DFT results

formula & symmetry & system & functional & calculated bandgap [eV] \\
\hline
Ba$_3$Ca & P$\bar{6}$m2, No. 187 & - & WC & 0.0 \\
GaAlNP(11$\bar{2}$0) & P3m1, No. 156 & 3.5 Å thick & HSE06+D3(BJ) & 3.6 \\
PtPdIn & C2/m & - & BLYP & 0.0 \\
LiGdO$_2$ & Pnma, No. 62 & - & DFT-r2SCAN & 4.5 \\
La$_2$Ir & - & (10$\bar{1}$0) thin film, thickness of about 11 Å, with substitution of the outermost La by Lu & DFT-PBEsol & 0.0 \\
BaLaAs & Fmmm, No. 69 & - & DFT-HSE06 & 0.0 \\
VGe$_2$(100) & I4/mmm, No. 139 & 9.7 Å thick & DFT-PBEsol & 0.0 \\
Sb$_2$Se$_3$S & Cm, No. 8 & - & DSH & 1.4 \\
InBiO$_2$ & P6$_3$/mmc, No. 194 & - & DFT-r2SCAN & 0.0 \\
Mg$_3$PtAu$_2$(101) & P4/mmm, No. 123 & 12.1 Å thick & DFT-HSE06 & 0.0 \\
KNa$_7$O$_4$ & P3m1, No. 156 & - & WC & 0.6 \\
FeCo$_5$(010) & Cmmm, No. 65 & 15.8 Å thick & DFT-HSE06 & 0.0 \\